Compound; Symmetry; System; Theory; Remark; Mean initial-state Sb 3d binding energy shift of 4 atoms at 2.8 Å from the defect centre, relative to the pristine crystal [eV]; Mean initial-state Ga 2p binding energy shift of 11 atoms at 4.4 Å from the defect centre, relative to the pristine crystal [eV]; Sb 3d E_B(defective) − E_B(pristine) in the initial-state picture for an atom 5.1 Å from the defect centre [eV]
zinc blende GaSb; F-43m, #216; Sc replacing Ga (ScGa), charge 0; r2SCAN meta-GGA; "such values missed their lab check, which had only other elements; one k-point can split like atoms by about 0.3 eV"; -0.34; 0.01; 0.01